Q: What does PBE give for the (001) surface of stishovite (SiO2) (P42/mnm) (6.7 Å film)?
A: The surface energy γ is 2.70 J/m^2.
In experiments on SiO2 (amorphous), the mean surface energy is 0.26 J/m² (296 K, total surface energy, anhydrous, heat of solution).

Task: estimate the r2SCAN result for a neutral Hg vacancy (site 1 of 2) in MgCd2Hg3S6 (Cm) (36-atom cell).
Answer: mean outward displacement of first-shell atoms from the defect site -0.137 Å and largest displacement magnitude among host-lattice atoms 0.193 Å

Q: What does SevenNet-0 (machine-learned potential) give for BGaAlSb3 (P3m1, no. 156)?
A: The average volume per atom is 25.2 Å³/atom.

Task: estimate the PBE result for the (010) face of cryolite-type Na3ScCl6 (7.2 Å thick layer).
Answer: theoretical energy band gap 3.66 eV

Q: What does HSE06@PBE give for a free-standing 2D crystal of tin(IV) fluoride (I4/mmm, no. 139) (3L)?
A: The ionization potential is 12.61 eV.

Q: What does PBEsol give for the (100) face of NbSiAs (P4/nmm, no. 129) (3.5 Å thick layer)?
A: The mean nearest-neighbor separation is 2.505 Å, the height difference between the highest and lowest nuclei in the film is 1.695 Å and the minimum interatomic distance is 2.428 Å.

Q: What does LDA give for Zr3Si3N8 (Pm, no. 6) (remark: doubtful)?
A: The directional harmonic mean hole mass ⟨1/mh*⟩⁻¹ is 1.726 mₑ.

Q: What does PBEsol give for the (001) face of hafnium titanate (P2_1, no. 4) (15.1 Å thick layer)?
A: The surface energy γ is 2.57 J/m^2.

Task: estimate the PBE result for the (100) face of GaAl (Aem2, no. 39) (4.6 Å thick layer).
Answer: mean nearest-neighbor separation 2.539 Å, height difference between the highest and lowest nuclei in the film 2.656 Å and minimum interatomic distance 2.539 Å

Q: What does PBE give for HfZrTi4V2Si8 (Cmmm)?
A: The average volume per atom is 15.0 Å³/atom.

Q: What does PBE give for neutral Ti_Sr in Sr2TiRuO6 (I4/m, no. 87) (supercell size: 30 atoms) (remark: doubtful: the average over energy may be far from the value at the Fermi level itself, and can even change the other way)?
A: The density of states N(E) averaged over approximately EF ± 0.4 eV is 0.468 states/eV per atom.

Task: estimate the PBEsol result for ZrTiSi2 (Pmn2_1, no. 31).
Answer: density of states N(E) averaged over approximately EF ± 0.2 eV 0.302 states/eV per atom

Task: estimate the PET-OMat-S (machine-learned potential) result for the (100) face of TiNiSi2 (Pmmn, no. 59) (3.8 Å thick layer).
Answer: surface energy γ 1.35 J/m^2

Task: estimate the PET-OMat-S (machine-learned potential) result for the (001) face of zabuyelite (lithium carbonate) (5.8 Å thick layer).
Answer: surface energy γ 0.17 J/m^2

Q: What does LDA give for K2AgBi (Cmcm)?
A: The electron effective mass m* is 0.21 mₑ.

Task: estimate the r2SCAN+D3(BJ) result for a free-standing 2D crystal of PbHgTe2 (P3m1, no. 156) (2L).
Answer: ionization potential 5.43 eV

Task: estimate the PBE result for LaY (R-3m, no. 166).
Answer: average volume per atom 34.5 Å³/atom

Task: estimate the PBE result for the (10-10) face of CaGa2 (P6_3/mmc, no. 194) (7.8 Å thick layer).
Answer: theoretical energy band gap 0.00 eV

Q: What does PBE give for neutral Sb_Cd in a sheet of Cd2SbPS6 (supercell size: 30 atoms) (remark: doubtful)?
A: The cell spin magnetic moment is 0.499 μB and the maximum spin magnetic moment on a single atom is 0.050 μB.

Q: What does WC give for RhPb2 (I4/mcm, no. 140)?
A: The density of states N(E) averaged over approximately EF ± 0.2 eV is 0.574 states/eV per atom.

Task: estimate the SevenNet-l3i5 (machine-learned potential) result for Cd_Li in lithium oxide (R-3m, no. 166) (biaxial ε∥ = +1.6% on (111), doping level 1/16).
Answer: substitution energy 3.50 eV

Task: estimate the HSE06@PBE result for the (010) face of ZnSnAsP (Cc, no. 9) (12.2 Å thick layer).
Answer: theoretical energy band gap 1.15 eV

Q: What does r2SCAN give for the (100) surface of Ag2CuSn (Pmn21) (4.6 Å film) (remark: doubtful)?
A: The density of states N(E) averaged over approximately EF ± 0.2 eV is 0.481 states/eV per atom.

Task: estimate the PBEsol result for Ge2Si3 (Cm, no. 8).
Answer: average nearest-neighbor distance around Ge (CN = 4) 2.424 Å